First-principles data

Ti2TaAl (Cmcm) by r²SCAN => quadrupole coupling size (Ta) 369 MHz, highest NQR line (Ta) 71.0 MHz, field gradient Vzz (Al) -0.20 ×10²¹ V/m², field gradient's asymmetry (Al) 0.91, quadrupole coupling size (Al) 0.724 MHz, highest NQR line (Al) 0.194 MHz